First-principles data

Crystal & System & Method & Remark & Result \\
\hline
an N dangling bond (backed by two Si) with added H near the interface of Si3N4 on Si(001) & 4.2 Å into the amorphous Si3N4 from interface 2 & HSE06 & one site in one model & total spin magnetic moment (q = 0) 0.00 μ_B \\
the reactant complex of the gas-phase oxidative addition Ir(EtCp) + CH3OH → IrH(CH3O)(EtCp) & triplet & ωB97M-V//ωB97X-D3(BJ) & not checked against measurements; strong spin-orbit coupling is left out & ΔH(298 K) relative to separated reactants -103.5 kJ mol⁻¹ \\
reaction B(AsH3)(g) + e⁻ → B⁻(g) + AsH3⁺(g) + e⁻ & - & r²SCAN-D4//ωB97X-D3(BJ) & not checked against measurements & thermodynamic energy threshold E_thr at 0 K 9.63 eV \\
amorphous In-Ga-Zn oxide (In:Ga:Zn = 1:3:2) & Ga atom (with a share of the trapped electrons; neighbours O at 1.85, 1.87 and 1.90 Å; nearest metal In at 2.57 Å; 3.33 Å from the defect) at interstitial H (charge -1; as a hydroxyl; nearest metals Ga at 2.4 Å, Ga at 2.5 Å, Zn at 2.6 Å, Zn at 2.7 Å and In at 2.8 Å) & HSE06 on r²SCAN geometries & such values missed their lab check; a learned potential made the glass; metals trap two of the electrons, and in HSE06 such forms are almost never as stable as charge +1 & quadrupole interaction constant C_Q of the ⁷¹Ga nucleus -16.5 MHz; quadrupolar asymmetry parameter ηQ 0.27 \\